DFT results

tetragonal germanium oxide, V_{O}–N_{O} center, charge +2, spin 1/2, about C2v symmetry, nucleus: Ge with 5 O at 1.85 to 1.87 Å and 1 N at 2.11 Å, 2.11 Å from the atom with the most spin | hybrid DFT (HSE06) (remark: the isotropic part lacks core polarization) | principal ⁷³Ge hyperfine value (smallest in size) 6.31 MHz | principal ⁷³Ge hyperfine value (middle in size) 6.38 MHz | principal ⁷³Ge hyperfine value (largest in size) 7.19 MHz
elemental silicon, H_{i}–Ge_{Si} center, charge 0, spin 1/2, about C3v symmetry, nucleus: Ge with 1 H at 1.71 Å and 3 Si at 2.36 Å, part of the defect and with the most spin | hybrid DFT (HSE06) (remark: this charge is never the stable one; probably depends on the cell's size; the isotropic part lacks core polarization) | principal ⁷³Ge hyperfine value (smallest in size) -26.1 MHz | principal ⁷³Ge hyperfine value (middle in size) -26.1 MHz | principal ⁷³Ge hyperfine value (largest in size) -57.5 MHz
zinc-blende SiGe (F-43m), vacancy of Ge next to a vacancy of Si, an ordered alloy, charge -1, spin 1/2, about C1 symmetry, nucleus: Ge with 3 Si at 2.39 to 2.41 Å, with the most spin | hybrid DFT (HSE06) (remark: the ground state is unsure; sensitive to the k-mesh; rough, as it's sensitive to the k-mesh; the isotropic part lacks core polarization) | principal ⁷³Ge hyperfine value (smallest in size) -119 MHz | principal ⁷³Ge hyperfine value (middle in size) -119 MHz | principal ⁷³Ge hyperfine value (largest in size) -171 MHz
germanium, V_{Ge} defect, at the measured lattice, charge -1, spin 1/2, about Cs symmetry, nucleus: Ge with 4 Ge at 2.45 to 2.47 Å, 4.2 Å from the atom with the most spin, mean of 2 alike | hybrid DFT (HSE06) (remark: probably depends on the cell's size; sensitive to the k-mesh; rough, as it's sensitive to the k-mesh; the isotropic part lacks core polarization) | principal ⁷³Ge hyperfine value (smallest in size) -4.40 MHz | principal ⁷³Ge hyperfine value (middle in size) -4.65 MHz | principal ⁷³Ge hyperfine value (largest in size) -11.5 MHz